We ran PBE on monoclinic Zr2N2O [C2/m] (remark: doubtful: it includes the strain energy of another functional's geometry) and found that its structural energy difference relative to the Pm form is -57.12 meV per atom.

We ran r2SCAN on Na2TaNbO6 [P4/mmm] (remark: doubtful: it includes the strain energy of another functional's geometry) and found that its structural energy difference relative to the Pm form is 6.19 meV per atom.

When trigonal ordered In0.75Ga0.25N [P3m1] is calculated with PBE, the structural energy difference relative to the Pm form is 17.00 meV per atom.

When zinc-blende Si0.5Ge0.5 [F-43m] is calculated with PBEsol (remark: doubtful: it includes the strain energy of another functional's geometry), the structural energy difference relative to the Pm form is -9.11 meV per atom.

We ran r²SCAN+rVV10 on orthorhombic ordered CdSe0.25Te0.75 [Pmm2] (remark: doubtful: it includes the strain energy of another functional's geometry) and found that its structural energy difference relative to the Pm form is -4.83 meV per atom.

When RuCo [R-3m] is calculated with vdW-DF (remark: not the ground state; doubtful: it includes the strain energy of another functional's geometry), the structural energy difference relative to the Pm form is 17.85 meV per atom.

We ran PBE on cubic TiBaO3 and found that its structural energy difference relative to the Pm form is 18.10 meV per atom.

We ran PBE+D3 on trigonal ordered Mg0.5Zn0.5O [P3m1] and found that its structural energy difference relative to the Pm form is -1.83 meV per atom.

When hexagonal ordered Si0.5Sn0.5 [P63mc] is calculated with PET-OMat-S (machine-learned potential), the structural energy difference relative to the Pm form is -21.81 meV per atom.